First-principles data

Within rev-vdW-DF2, a bilayer of GaSe-type GaInSe2 (Se-Ga-In-Se from the bottom) in AbbA AccA stacking (sites lettered from the bottom, anions in capitals) (remark: not checked against measurements) is found to have a potential step (top vacuum minus bottom vacuum) of -329.5 mV.